DFT results

With r²SCAN+U+rVV10, we obtain for Cs2NaLuAl2V8Si14O46 (P1) a mean atomic volume of 17 Å^3/atom. Calculations on SrHgSn (P6₃mc) with r²SCAN+rVV10 yield a net magnetic moment μ of 0.0 Bohr magnetons per atom. With r²SCAN+rVV10, we obtain for Be4As2S (P3m1) a rigidity modulus of 66 GPa and a Young modulus of 158 GPa. With r²SCAN+U, we obtain for CuSiO₃ (P2₁/m) a largest site-resolved magnetic moment of 0.72 μ_B, a magnetic polarization J of 0.00 T and a min(E_non-FM) − E_FM of -3 meV per magnetic atom. With r²SCAN+rVV10, we obtain for Li17MgFe18Se20S16 (I-4) a net magnetic moment μ of 0.0 Bohr magnetons per atom. With DFT (PBEsol), we obtain for a (112̄6)-oriented surface of AgGaS₂ (R3̄m) a γ_surf of 0.2 J m⁻². Calculations on a (0 1 0)-oriented surface of CrMoO₃ (P2/c) with r²SCAN+U yield a γ_surf of 1.8 J m⁻². With DFT (PBEsol), we obtain for ZnBe₃Mo₄N₈ (Cm) a rigidity modulus of 150 GPa and a Young modulus of 382 GPa.